DFT results

compound & symmetry & functional & remark & result \\
\hline
tetragonal HfPt5Al & P4/mmm & SevenNet-0 (machine-learned potential) & - & elastic constant C44 57.20 GPa; Poisson's ratio (Hill average) 0.386; longitudinal speed of sound in a polycrystal 3.950 km/s; transverse speed of sound in a polycrystal 1.702 km/s; elastic Debye temperature 223.9 K \\
TaPt2Ni & I4/mmm & EAM (force field) & doubtful: it relaxed to a cell whose proportions differ from the given one's by over 8% & elastic constant C44 73.61 GPa; Poisson's ratio (Hill average) 0.391; longitudinal speed of sound in a polycrystal 3.931 km/s; transverse speed of sound in a polycrystal 1.661 km/s; elastic Debye temperature 229.6 K \\
trigonal InBPAs & P3m1 & PET-OMAD-S (machine-learned potential) & - & elastic constant C44 37.44 GPa; Poisson's ratio (Hill average) 0.266; Vickers hardness (empirical estimate) 6.511 GPa; longitudinal speed of sound in a polycrystal 5.180 km/s; transverse speed of sound in a polycrystal 2.924 km/s; elastic Debye temperature 362.5 K \\
tetragonal Pb4SSe2Te & P4/mmm & PET-OMat-S (machine-learned potential) & - & elastic constant C44 9.61 GPa; Poisson's ratio (Hill average) 0.295; longitudinal speed of sound in a polycrystal 2.991 km/s; transverse speed of sound in a polycrystal 1.614 km/s; elastic Debye temperature 171.2 K \\
tetragonal In5P2Sb3 & I-4m2 & DFT-PBEsol & - & elastic constant C44 29.95 GPa; Poisson's ratio (Hill average) 0.298; Vickers hardness (empirical estimate) 3.540 GPa; longitudinal speed of sound in a polycrystal 3.879 km/s; transverse speed of sound in a polycrystal 2.080 km/s; elastic Debye temperature 220.9 K \\
trigonal Cu2InSb2 & P-3m1 & PET-OMat-S (machine-learned potential) & doubtful: it relaxed to a cell whose proportions differ from the given one's by over 8% & elastic constant C44 25.77 GPa; Poisson's ratio (Hill average) 0.372; longitudinal speed of sound in a polycrystal 3.028 km/s; transverse speed of sound in a polycrystal 1.367 km/s; elastic Debye temperature 161.9 K \\
tetragonal HfSnTe4 & I-4 & PET-OMAD-S (machine-learned potential) & - & elastic constant C44 12.62 GPa; Poisson's ratio (Hill average) 0.241; longitudinal speed of sound in a polycrystal 1.820 km/s; transverse speed of sound in a polycrystal 1.063 km/s; elastic Debye temperature 106.6 K \\
trigonal MgYNi2Bi2 & P-3m1 & PET-OMat-S (machine-learned potential) & - & elastic constant C44 21.13 GPa; Poisson's ratio (Hill average) 0.358; longitudinal speed of sound in a polycrystal 3.487 km/s; transverse speed of sound in a polycrystal 1.640 km/s; elastic Debye temperature 200.9 K \\
cubic HfPdCuSn & F-43m & HSE12s & - & elastic constant C44 69.75 GPa; Poisson's ratio (Hill average) 0.378 \\
tetragonal La3Ni2Au & P4/mmm & MACE-MPA-0 (machine-learned potential) & - & elastic constant C44 2.91 GPa; Poisson's ratio (Hill average) 0.426; longitudinal speed of sound in a polycrystal 2.823 km/s; transverse speed of sound in a polycrystal 1.012 km/s; elastic Debye temperature 118.6 K \\
rhombohedral ErScO2 & R-3m & SevenNet-l3i5 (machine-learned potential) & - & elastic constant C44 35.65 GPa; Poisson's ratio (Hill average) 0.301; longitudinal speed of sound in a polycrystal 4.911 km/s; transverse speed of sound in a polycrystal 2.622 km/s; elastic Debye temperature 341.1 K \\
LiTaSe2 & P-6m2 & DFT-PBEsol & - & elastic constant C44 -3.56 GPa \\